Calculated properties

crystal; space group; functional; remark; energy of formation [eV/atom]
WNbTe4; P-6m2; PBEsol; doubtful: it includes the strain energy of another functional's geometry; -0.3
CrRe2; P-3m1; PBEsol; -; 0.2